Computed values

[PBEsol] calcium fluoride (space group Fm-3m, no. 225): K0 = 88 GPa [measured: bulk modulus 81 GPa (fluorite, isothermal, zero pressure)]
[WC] AlB2-type scandium diboride, under +1.5% shear between [11-20] and [1-100]: calculated band gap Eg = 0.0 eV [measured: unstrained ScB2 (P6/mmm): band gap 0 eV (a metal, no gap)]
[AM05] D022 VAl3 (space group I4/mmm): calculated band gap Eg = 0.0 eV
[PBEsol] Pd (space group Fm-3m): λ = 0.344, mean free path of electrons at 300 K = 7.558 nm